A vacancy of B next to interstitial H in h-BN (P63/mmc) (at the measured lattice, charge 0, spin 1, about C2v symmetry, nucleus: B with 3 N at 1.44 to 1.45 Å, 3.7 Å from the atom with the most spin, mean of 2 alike) was studied in r²SCAN on HSE06 geometries, where its ¹¹B quadrupolar coupling constant C_Q equals 3.72 MHz and its spin density integrated over the atom's Voronoi cell equals 0.009 electrons.